With r2SCAN+rVV10, we obtain for amorphous SiO2-B2O3 (molar ratio 77.3:22.7) (remark: a learned potential made the glass) a density of 2.085 g/cm³, a mean coordination of the cations of 3.62, a mean bond length of 1.541 Å and a formation energy of -2.82 eV/atom.
With r2SCAN+rVV10, we obtain for amorphous Nb2O5-Ta2O5-TiO2 (molar ratio 33.9:23.6:42.5) (remark: a learned potential made the glass) a density of 5.185 g/cm³, a Young's modulus of 80.8 GPa, a mean coordination of the cations of 5.53, a mean bond length of 1.946 Å and a formation energy of -3.00 eV/atom.